Simulation summary

[MN12-SX] Hf3TaS6Se2 (#12): calculated VBM–CBM gap = 0.00 eV
[GGA-PBEsol] Cs2P2SO5 (#44): calculated VBM–CBM gap = 4.10 eV
[HISS] MnGa (#198), on the lattice of MnSi: calculated VBM–CBM gap = 0.00 eV
[PBEsol+D3] Al3As2Sb (#44): calculated VBM–CBM gap = 1.01 eV
[vdW-DF] La2PtCuC (#123): calculated VBM–CBM gap = 0.00 eV
[HSE] Fr2Na3Cl5 (#12): calculated VBM–CBM gap = 5.66 eV
[HSE] WPtRh (#107): calculated VBM–CBM gap = 0.00 eV
[r2SCAN+SOC] Ti2MoTe6 (#12): calculated VBM–CBM gap = 0.00 eV
[r²SCAN] NbWSiC3 (P3m1), +1.6% biaxial strain in the (10-10) plane: calculated VBM–CBM gap = 0.00 eV
[HSE06+D3] Na2TeI6 (#162), on the lattice of Ag2TeI6: calculated VBM–CBM gap = 2.52 eV
[HSE] CaPtBi2 (P-6m2): calculated VBM–CBM gap = 0.00 eV
[GGA-PBEsol] Ta3TiV2Cu2 (#25): calculated VBM–CBM gap = 0.00 eV
[HISS] Fr4Na4Te3Se (I4mm), +1% uniaxial strain along [110]: calculated VBM–CBM gap = 2.71 eV
[revTPSS] thallium hexafluoroarsenate (TlAsF6) (#148), +3% biaxial strain in the (11-20) plane, other dimensions held: calculated VBM–CBM gap = 5.25 eV
[HISS] Zn2Sn2Bi2PAs (#1): calculated VBM–CBM gap = 0.31 eV
[PBE0] Zn2STe (P3m1): calculated VBM–CBM gap = 1.91 eV [expt.: ZnS0.5Te0.5 (alloy): band gap 2.36 eV]
[HSE] Ge4C (#160), +3% biaxial strain in the (0001) plane: calculated VBM–CBM gap = 0.00 eV
[rMS-RPBEl] K2CdGeSe4 (#82): calculated VBM–CBM gap = 1.94 eV
[WC] BaPdSnSi2 (#107): calculated VBM–CBM gap = 0.00 eV
[optB88-vdW] HfTiSe4 (#10), +2% biaxial strain in the (100) plane, other dimensions held (remark: doubtful: the gap is so narrow that the bands may be crossed or inverted): calculated VBM–CBM gap = 0.09 eV
[GW (G₀W₀@HSE06)] LiRuF6 (#149), +1% biaxial strain in the (11-20) plane: calculated VBM–CBM gap = 5.94 eV
[rVV10] SrCa3Te2S2 (Cmmm), +0.75% biaxial strain in the (001) plane: calculated VBM–CBM gap = 1.73 eV
[AM05] B4 zinc oxide, +4.5% shear strain between [0001] and [11-20]: calculated VBM–CBM gap = 0.70 eV [expt.: unstrained ZnO (P63mc): band gap 3.2 eV (bulk)]
[DFT-LDA] Pt3TeSe5 (#156): calculated VBM–CBM gap = 0.00 eV